Cu2HgGeTe2Se2 (C2), lanthanum on the mercury site (La_Hg) | r2SCAN+rVV10 with HSE06 band edges | ε(+1/0) − E_v 0.42 eV | E_c − ε(+1/0) 0.00 eV
AgInTeSe (Cc), strontium on the silver site (Sr_Ag) | DFT-HSE06 | ε(+1/0) − E_v 0.91 eV | E_c − ε(+1/0) 0.01 eV
MgAl2TiO6 (R3), gallium on the titanium site (Ga_Ti) | DFT-HSE06 (remark: further charges may be stable) | ε(+1/0) − E_v 0.36 eV | E_c − ε(+1/0) 4.88 eV | ε(0/-1) − E_v 0.91 eV | E_c − ε(0/-1) 4.33 eV
LaY7O12 (C2/c), interstitial La | DFT-HSE06 | ε(0/-1) − E_v 4.99 eV | E_c − ε(0/-1) 0.58 eV | ε(-1/-2) − E_v 5.19 eV | E_c − ε(-1/-2) 0.38 eV
Li3HoSb2 (P-3m1), oxygen on the antimony site (O_Sb) | r2SCAN with HSE06 band edges (remark: 4f levels left out) | ε(+1/0) − E_v 0.07 eV | E_c − ε(+1/0) 0.07 eV
sulvanite Cu3NbS4 (P-43m), tungsten on the niobium site (W_Nb) | r2SCAN with HSE06 band edges | ε(+1/0) − E_v 1.83 eV | E_c − ε(+1/0) 0.80 eV | ε(0/-1) − E_v 2.53 eV | E_c − ε(0/-1) 0.10 eV
chalcopyrite CuInSe2 (I-42d), magnesium on the indium site (Mg_In) | r2SCAN with HSE06 band edges | ε(0/-1) − E_v 0.03 eV | E_c − ε(0/-1) 0.72 eV
AlN, complex formed by carbon on the nitrogen site and hafnium on the aluminum site (C_N–Hf_Al) | DFT-r2SCAN | ε(+3/+1) − E_v -0.64 eV | ε(+1/0) − E_v 0.57 eV | ε(0/-1) − E_v 4.98 eV